Simulation summary

According to r²SCAN+rVV10, tetragonal WO3 in P4/ncc has a total-energy difference E − E_P-421m of -1.55 meV/atom.